initially clean Si(111)-(2×2) adatom–rest-atom surface after adsorption of 7.8 H atoms per nm², 1.53 nm^2 surface supercell | r2SCAN+rVV10 (remark: a rebuilt layer, which a real surface needn't reach; this method missed its lab check on level shifts) | ΔV_vac relative to the unmodified surface, referenced to the bulk-like potential in the slab interior -0.30 eV